Calculated properties

crystal, symmetry, case, theory, result
ilmenite-type ZnGeO3 (10-11), No. 148, "outermost layer O, subsurface Ge", r²SCAN, "O surface-atom displacement along the outward normal, referenced to the slab center 0.19 Å"
Sr2MnTiO6 (111), No. 225, "outermost layer half a plane of Mn, subsurface SrO3", r2SCAN+U, "Mn surface-atom displacement along the outward normal, referenced to the slab center -0.30 Å"